Ti5Al (space group Cmmm, orthorhombic) (biaxially strained by +1.6% in the (001) plane) was studied in r²SCAN, where its longest Ti–X distance (X = first-shell neighbor) equals 2.954 angstrom and its out-of-plane strain normal to (001) equals -1.923 %.